First-principles data

## amorphous HfO2 with 6.7 OH per nm², after adsorbing 6.7 HCl per nm², removal of one surface atom as HfCl4(g), 1.20 nm² cell
RPBE//r2SCAN+rVV10 results
remark: not checked against measurements; a rebuilt layer, which a real surface needn't reach; an upper bound; one patch of a glass that a learned potential made
removal energy at the easiest site found, with any ligands taken from the surface: 0.67 eV

## O/Ru(0001) with 5.3 O atoms nm⁻² adsorbed on the originally clean surface, removal of one surface atom as RuO4(g), A = 0.76 nm² per surface cell
RPBE//r2SCAN+rVV10 results
remark: not checked against measurements; an upper bound
removal energy at the easiest site found, with any ligands taken from the surface: 7.78 eV

## reconstructed clean β-Ga2O3(010) surface after replacement of 2.9 O atoms per nm² with 2 F each, removal of one surface atom as GaF3(g), A = 1.37 nm² per surface cell
HSE06//r2SCAN+rVV10 results
remark: not checked against measurements; a rebuilt layer, which a real surface needn't reach; an upper bound
removal energy at the easiest site found, with any ligands taken from the surface: 5.70 eV

## SnO2(110) (rutile, fluorinated, initial terminal F: 4.7 nm⁻², initial bridging F: 4.7 nm⁻², HF adsorbed: 3.1 nm⁻²), removal of one surface atom as SnF4(g), A = 1.29 nm² per surface cell
r2SCAN+rVV10 results
remark: not checked against measurements; a rebuilt layer, which a real surface needn't reach; an upper bound; sensitive to the slab's thickness
removal energy at the easiest site found, with any ligands taken from the surface: 1.72 eV

## TiN(111), with a full layer of O in the places of the next N, removal of one surface atom as Ti(g), A = 0.93 nm² per surface cell
r2SCAN+rVV10 results
remark: not checked against measurements; an upper bound
removal energy at the easiest site found, with any ligands taken from the surface: 8.48 eV

## initially bare Al(111), after adsorbing 14.5 N per nm², removal of one surface atom as Al(g), 0.83 nm² cell
RPBE//r2SCAN+rVV10 results
remark: not checked against measurements; a rebuilt layer, which a real surface needn't reach; an upper bound
removal energy at the easiest site found, with any ligands taken from the surface: 4.09 eV

## H/Mo(110) with 10.7 H atoms nm⁻² adsorbed on the originally clean surface, removal of one surface atom as Mo(g), A = 0.84 nm² per surface cell
r2SCAN+rVV10 results
remark: not checked against measurements; an upper bound
removal energy at the easiest site found, with any ligands taken from the surface: 7.55 eV

## pristine InP(110) after adsorption of 4.1 HCl/nm², removal of one surface atom as PCl3(g), A = 1.47 nm² per surface cell
r2SCAN+rVV10 results
remark: not checked against measurements; an upper bound
removal energy at the easiest site found, with any ligands taken from the surface: 6.02 eV